Computed values

[PBEsol+DMFT at 1200 K] LuTiO3 perovskite, double counting: following, kelvin: 1200: percentage of magnetic-ion-derived states at the poorer edge of the DMFT gap E_g, reported as 0 if E_g is zero or set by a wide band = 85 %
[r²SCAN] hexagonal Ca2LaCu6 (P6/mmm, hexagonal): shear modulus G = 20 GPa, elastic modulus = 53 GPa
[r²SCAN] triclinic Cs3CuO3 (P-1, triclinic): ΔH_f = -1.15 eV atom⁻¹
[r2SCAN+U fit to orders, mean field] Mn5O8 (C2/m), transition: Néel: molecular-field Néel point (fit to ordered spin states) = 156 K
[r²SCAN] tetragonal W2NiB2 (I4/mmm, tetragonal): calculated VBM–CBM gap = 0.00 eV
[r²SCAN] rhombohedral Ba2ThSb4 (R-3m, rhombohedral): ΔH_f = -1.04 eV atom⁻¹
[r2SCAN+U] orthorhombic NiCrF4 (Cmmm, orthorhombic): density ρ = 4.23 g/cc, decomposition energy ΔE_d (compound minus competing phases) = 146 meV atom⁻¹
[r²SCAN] SrMnGe (Amm2): density ρ = 4.85 g/cc, decomposition energy ΔE_d (compound minus competing phases) = 79 meV atom⁻¹, crystal binding energy relative to isolated atoms = 3.46 eV atom⁻¹, Fermi-level density of states = 0.38 per eV per atom
[r²SCAN] PtBe3 (I4/mmm): density ρ = 9.28 g/cc, decomposition energy ΔE_d (compound minus competing phases) = 65 meV atom⁻¹, crystal binding energy relative to isolated atoms = 4.77 eV atom⁻¹, Fermi-level density of states = 0.20 per eV per atom
[r²SCAN] tetragonal Cu2Be3S4 (P-4m2, tetragonal): density ρ = 3.62 g/cc, decomposition energy ΔE_d (compound minus competing phases) = 110 meV atom⁻¹, crystal binding energy relative to isolated atoms = 4.22 eV atom⁻¹
[GGA-PBE] monoclinic Ga2TeSe2 (Cc, monoclinic), spin polarisation off: density ρ = 5.03 g/cc, crystal binding energy relative to isolated atoms = 3.06 eV atom⁻¹
[r2SCAN+rVV10] SnBr2 (P-3m1): average volume per atom = 33.8 Å^3/atom
[r²SCAN] monoclinic Y3Mn5O12 (Pm, monoclinic): ΔH_f = -2.76 eV atom⁻¹
[r2SCANh] tetragonal CsFeF4 (P4/mmm, tetragonal): calculated VBM–CBM gap = 4.10 eV
[GGA-PBE] monoclinic PdGeF8 (C2/c, monoclinic), species: F2: energy cost of F2 loss = 1.78 eV per molecule, mass loss as F2 in the first decomposition step = 5.7 %
[HSE06+D3] SrCd2I6 (P-3m1): net spin moment = 0.00 μ_B/atom
[evGW0] triclinic Li3VO4·8H2O (P1, triclinic): calculated VBM–CBM gap = 7.73 eV
[r²SCAN] orthorhombic Ag2Cu7O8 (Pmmm, orthorhombic): density ρ = 6.74 g/cc, decomposition energy ΔE_d (compound minus competing phases) = 50 meV atom⁻¹, crystal binding energy relative to isolated atoms = 3.89 eV atom⁻¹
[r²SCAN] orthorhombic Zr2Mn3Co3Ir2 (Imm2, orthorhombic): net spin moment = 1.46 μ_B/atom
[r²SCAN] hexagonal ScFeGe (P-62m, hexagonal): ΔH_f = -0.57 eV atom⁻¹
[GGA-PBEsol] anti-CdI2-type dititanium monoxide: density ρ = 5.20 g/cc, Fermi-level density of states = 0.34 per eV per atom [experiment: density 5 g/cm³ (hexagonal, X-ray density)]
[HSE] cubic Na2InSb (Fm-3m, cubic): calculated minimum direct energy gap = 0.21 eV
[r2SCAN+U] monoclinic Cr2NbO6 (C2/m, monoclinic) (remark: the magnetic order is undecided): maximum atomic magnetic moment μ_max = 2.18 Bohr magnetons, magnetization = 0.00 T, energy by which FM order is favored over the best competing order = -1 meV per magnetic atom
[r2SCAN+U] trigonal KFeIO6 (P312, trigonal): average volume per atom = 15.1 Å^3/atom